Computed values

Q: What does rev-vdW-DF2 give for C2H5 adsorbed on Rh(111) precovered with 2.5 Me-amd per nm² (1.57 nm² cell, Me-amd: N,N'-dimethylacetamidinate) (remark: this method missed its lab check on clean surfaces; the clean surface's cell may differ in width)?
A: The change in adsorbate binding energy from the clean surface (positive = weakened, negative = strengthened) is 0.05 eV.

Q: What does rev-vdW-DF2 give for SiH<sub>3</sub>SiH<sub>2</sub> on Ru(10-15) with 5.9 preadsorbed Si atoms per nm² (slab area 1.35 × 10⁻¹⁴ cm² per cell) (remark: this method missed its lab check on clean surfaces; an adsorbate has partly split; an adsorbed state may be short-lived; the clean surface was searched harder than the layer)?
A: The change in adsorbate binding energy from the clean surface (positive = weakened, negative = strengthened) is 0.39 eV.

Task: estimate the rev-vdW-DF2 result for SiH<sub>3</sub>SiH<sub>2</sub>SiH<sub>2</sub> adsorbate on Ni/Si-terminated NiSi(111) with a preadsorbed iPr-dad density of 0.6 nm⁻² (1.54 nm² cell, iPr-dad: 1,4-diisopropyl-1,4-diazabutadiene) (remark: this method missed its lab check on clean surfaces; the clean surface's cell may differ in width).
Answer: change in adsorbate binding energy from the clean surface (positive = weakened, negative = strengthened) -0.09 eV

Task: estimate the optB88-vdW//rev-vdW-DF2 result for N<sub>2</sub>* on C<sub>6</sub>H<sub>6</sub>-precovered Mo(110), 1.7 C<sub>6</sub>H<sub>6</sub> nm⁻² (slab area 1.75 × 10⁻¹⁴ cm² per cell) (remark: the same calculation in rev-vdW-DF2 missed its lab check on clean surfaces; the clean surface's cell may differ in width).
Answer: change in adsorbate binding energy from the clean surface (positive = weakened, negative = strengthened) -0.03 eV

Task: estimate the rev-vdW-DF2 result for SiH<sub>3</sub>CH<sub>3</sub> adsorbed on Si-terminated CoSi<sub>2</sub>(111) precovered with 3.4 acac per nm² (1.49 nm² cell, acac: acetylacetonate) (remark: this method missed its lab check on clean surfaces; the surface itself rearranges; the layer has a lower arrangement that the search missed; the clean surface's cell may differ in width).
Answer: change in adsorbate binding energy from the clean surface (positive = weakened, negative = strengthened) 0.18 eV

Q: What does r2SCAN+rVV10//rev-vdW-DF2 give for MoBr<sub>4</sub> on Si-terminated Mo<sub>3</sub>Si(110) with a preadsorbed N(CH<sub>3</sub>)<sub>2</sub> density of 3.7 × 10¹⁴ cm⁻² (slab area 1.35 × 10⁻¹⁴ cm² per cell) (remark: the same calculation in rev-vdW-DF2 missed its lab check on clean surfaces; the layer rearranges into a higher form than its reference, and a lower one may exist; it may split as it lands; the search may have missed a lower arrangement of the layer)?
A: The change in adsorbate binding energy from the clean surface (positive = weakened, negative = strengthened) is 1.14 eV.

Task: estimate the r2SCAN+rVV10//rev-vdW-DF2 result for Cu(hfac)(vtms) adsorbed on Al-terminated θ-CuAl2(001) precovered with 13.7 H per nm² (1.83 nm² cell, hfac: hexafluoroacetylacetonate, vtms: vinyltrimethylsilane, SiC5H12) (remark: the same calculation in rev-vdW-DF2 missed its lab check on clean surfaces; the surface itself rearranges; the layer rearranges into a higher form than its reference, and a lower one may exist; it may split as it lands; may include a further rebuilding of the surface; it binds differently on the clean surface).
Answer: change in adsorbate binding energy from the clean surface (positive = weakened, negative = strengthened) 0.85 eV

Task: estimate the optB88-vdW//rev-vdW-DF2 result for CH3 adsorbed on Al-terminated RuAl(100) precovered with 2.5 Me-amd per nm² (1.61 nm² cell, Me-amd: N,N'-dimethylacetamidinate) (remark: the same calculation in rev-vdW-DF2 missed its lab check on clean surfaces; the clean surface's cell may differ in width).
Answer: change in adsorbate binding energy from the clean surface (positive = weakened, negative = strengthened) -0.07 eV

Q: What does optB88-vdW//rev-vdW-DF2 give for CH<sub>2</sub>CH<sub>2</sub>I on EtCp-precovered Ir(111) (1.9 EtCp/nm²) (slab area 1.61 × 10⁻¹⁴ cm² per cell) (remark: the same calculation in rev-vdW-DF2 missed its lab check on clean surfaces; the clean surface's cell may differ in width)?
A: The change in adsorbate binding energy from the clean surface (positive = weakened, negative = strengthened) is 0.22 eV.

Task: estimate the optB88-vdW//rev-vdW-DF2 result for SiCl<sub>4</sub>* on Co/Si-terminated CoSi(100) precovered with 6.8 Cl*/nm² (slab area 1.17 × 10⁻¹⁴ cm² per cell) (remark: the same calculation in rev-vdW-DF2 missed its lab check on clean surfaces; it binds differently on the clean surface).
Answer: change in adsorbate binding energy from the clean surface (positive = weakened, negative = strengthened) 0.20 eV